With HSE03, we obtain for TiPd2In (space group Fm-3m) a density of states N(E) averaged over approximately EF ± 0.2 eV of 0.687 states/eV per atom and a Fermi-surface average of vF of 4.046 10⁵ m/s.
With HSE06, we obtain for C16 Zr2Ni (space group #140) a density of states N(E) averaged over approximately EF ± 0.2 eV of 0.641 states/eV per atom.
With HSE06, we obtain for Pd2PtAu (space group #123) a density of states N(E) averaged over approximately EF ± 0.2 eV of 0.966 states/eV per atom, a Fermi-surface average of vF of 3.793 10⁵ m/s, a single-crystal elastic constant C11 of 261.2 GPa, a single-crystal elastic constant C12 of 130.0 GPa, a single-crystal elastic constant C13 of 173.2 GPa and a single-crystal elastic constant C33 of 226.6 GPa.
With BEEF-vdW, we obtain for TaWMo2 (space group #12) a density of states N(E) averaged over approximately EF ± 0.2 eV of 0.420 states/eV per atom and a Fermi-surface average of vF of 7.256 10⁵ m/s.
Calculations on Sr2In2PAs (space group P-6m2) (on the lattice of Sr2Au2PAs) with PBEsol yield a density of states N(E) averaged over approximately EF ± 0.2 eV of 0.488 states/eV per atom.
Calculations on Ag (-2% [110] uniaxial strain) with PBEsol yield a density of states N(E) averaged over approximately EF ± 0.2 eV of 0.261 states/eV per atom, a Fermi-surface average of vF of 14.21 10⁵ m/s, a direction-averaged ωp of 9.246 eV, an orientation-averaged ρλ product of 8.291 10⁻¹⁶ Ω m², a strain energy Es of 1.807 meV per atom and a uniaxial stress (+ tensile, − compressive) of -2.394 GPa. Measurements on unstrained Ag (Fm-3m) find a plasma energy of 9.01 eV.
Calculations on TiPtPdZn (space group I-4m2) with HSE06 yield a density of states N(E) averaged over approximately EF ± 0.2 eV of 0.111 states/eV per atom.
With TM, we obtain for Sn7C (space group #215) ([001]–[110] shear strain: +4.5%) (remark: doubtful: the cell isn't fully relaxed) a density of states N(E) averaged over approximately EF ± 0.2 eV of 0.372 states/eV per atom, a strain energy Es of 1.954 meV per atom and a shear stress τ of 0.713 GPa.
With PBEsol, we obtain for Ca2Rh3Sb (space group R-3m) a density of states N(E) averaged over approximately EF ± 0.2 eV of 0.570 states/eV per atom, a modulus of rigidity (Hill average) of 51.83 GPa, a Young's modulus (Voigt–Reuss–Hill average) of 136.1 GPa, a single-crystal elastic constant C11 of 195.4 GPa, a single-crystal elastic constant C12 of 67.30 GPa and a single-crystal elastic constant C13 of 86.89 GPa.
Calculations on ordered TiSi0.5Sn0.5 (space group #119) with PBEsol yield a density of states N(E) averaged over approximately EF ± 0.2 eV of 0.781 states/eV per atom, a Fermi-surface average of vF of 3.130 10⁵ m/s, a modulus of rigidity (Hill average) of 69.44 GPa, a Young's modulus (Voigt–Reuss–Hill average) of 176.9 GPa, a single-crystal elastic constant C11 of 211.9 GPa and a single-crystal elastic constant C12 of 146.6 GPa.
With rev-vdW-DF2, we obtain for WRuCoNi (space group #47) (ε_biax = +1% in the (001) plane) a density of states N(E) averaged over approximately EF ± 0.2 eV of 0.759 states/eV per atom, a Fermi-surface average of vF of 2.687 10⁵ m/s, a spin polarization near the Fermi level of -30.36 % and a max. atomic spin moment ms of 0.567 μB.
With r²SCAN+D3(BJ)-ATM, we obtain for Ba4Au (space group Pm-3m) a density of states N(E) averaged over approximately EF ± 0.2 eV of 0.810 states/eV per atom.
With HSE06, we obtain for ScTaB4 (space group #191) a density of states N(E) averaged over approximately EF ± 0.2 eV of 0.119 states/eV per atom.
With optB88-vdW, we obtain for GeSe2 (space group #21) (constrained to the SiSe2 lattice) a density of states N(E) averaged over approximately EF ± 0.2 eV of 0.229 states/eV per atom and a Fermi-surface average of vF of 2.721 10⁵ m/s.
Calculations on W3Fe5 (space group #123) with PBEsol yield a density of states N(E) averaged over approximately EF ± 0.2 eV of 0.807 states/eV per atom, a spin polarization near the Fermi level of 4.61 % and a max. atomic spin moment ms of 2.012 μB.
Calculations on Cu8PdPt (space group #83) with optB88-vdW (remark: doubtful) yield a density of states N(E) averaged over approximately EF ± 0.2 eV of 0.379 states/eV per atom.
With BEEF-vdW, we obtain for BaCuSn3 (space group I4mm) (-1% biaxial strain in the (100) plane) a density of states N(E) averaged over approximately EF ± 0.2 eV of 0.307 states/eV per atom, a strain energy Es of 1.047 meV per atom and a mean in-plane stress (negative in compression) of -0.500 GPa.
With LDA, we obtain for HfTa2NbC4 (space group Pmmm) (on the lattice of VTa2NbC4) a density of states N(E) averaged over approximately EF ± 0.2 eV of 0.296 states/eV per atom.
With r2SCAN, we obtain for TiWGe2Si2 (space group #5) a density of states N(E) averaged over approximately EF ± 0.2 eV of 0.301 states/eV per atom, a direction-averaged ωp of 2.846 eV and an orientation-averaged ρλ product of 25.72 10⁻¹⁶ Ω m².
Calculations on ordered Sn0.3Si0.7 (space group #119) (-1.5% [110] uniaxial strain) with r2SCAN (remark: doubtful: the average over energy may be far from the value at the Fermi level itself, and can even change the other way) yield a density of states N(E) averaged over approximately EF ± 0.2 eV of 0.114 states/eV per atom.
Calculations on HfPdCuSn2 (space group I-4m2) with r2SCAN yield a density of states N(E) averaged over approximately EF ± 0.2 eV of 0.348 states/eV per atom.
Calculations on TiSn (space group #191) with TPSS yield a density of states N(E) averaged over approximately EF ± 0.2 eV of 0.946 states/eV per atom, a spin polarization near the Fermi level of -17.86 % and a max. atomic spin moment ms of 0.385 μB.
Calculations on LaYCuZn (space group #216) (constrained to the LaYAgZn lattice) with MS2 yield a density of states N(E) averaged over approximately EF ± 0.2 eV of 0.938 states/eV per atom and a Fermi-surface average of vF of 3.326 10⁵ m/s.
Calculations on SmIr2Si2 (space group #139) with LDA (VWN) yield a density of states N(E) averaged over approximately EF ± 0.2 eV of 2.723 states/eV per atom, a spin polarization near the Fermi level of 87.51 % and a max. atomic spin moment ms of 5.484 μB.
Calculations on La2ZnGa3Al4 (space group #115) with vdW-DF3-opt1 yield a density of states N(E) averaged over approximately EF ± 0.2 eV of 0.425 states/eV per atom.
With PBEsol, we obtain for NbInSn (space group #63) (constrained to the ZrInSn lattice) a density of states N(E) averaged over approximately EF ± 0.2 eV of 0.448 states/eV per atom.
With HSE06, we obtain for MgPtZnIn (space group #216) a density of states N(E) averaged over approximately EF ± 0.2 eV of 0.231 states/eV per atom and a Fermi-surface average of vF of 13.61 10⁵ m/s.
With TM, we obtain for Heusler ZrNi2In (space group #225) a density of states N(E) averaged over approximately EF ± 0.2 eV of 0.805 states/eV per atom and a Fermi-surface average of vF of 3.324 10⁵ m/s.
With PBEsol, we obtain for TiNbWAl (space group P4mm) (at 5 GPa) a density of states N(E) averaged over approximately EF ± 0.2 eV of 0.544 states/eV per atom and a Fermi-surface average of vF of 2.897 10⁵ m/s.
With LDA, we obtain for beta-MoB2 (space group #166) a density of states N(E) averaged over approximately EF ± 0.2 eV of 0.317 states/eV per atom.
With r2SCAN, we obtain for LaGa2Si2 (space group P-3m1) a density of states N(E) averaged over approximately EF ± 0.2 eV of 0.379 states/eV per atom, a direction-averaged ωp of 4.170 eV, a Drude ħω_p (ab-plane component) of 4.805 eV, a Drude plasma frequency for light polarized along c of 2.447 eV, an orientation-averaged ρλ product of 18.88 10⁻¹⁶ Ω m² and a resistivity–mean free path product in the basal plane of 15.03 10⁻¹⁶ Ω m².
Calculations on TiPdAl (space group #194) with HSE06 yield a density of states N(E) averaged over approximately EF ± 0.2 eV of 0.497 states/eV per atom.